Calculated properties

When PbSiO4 (C2221) (in the unit cell of SnSiO4) is calculated with HSE06+BSE, the binding energy of the first direct exciton is 0.982 eV and the excitation energy of the lowest-lying bright excitonic state is 2.345 eV.